DFT results

Formula, Space group, Functional, Formation energy per atom [eV/atom]
SmCoGa, "Pnma, #62", PBE, -0.3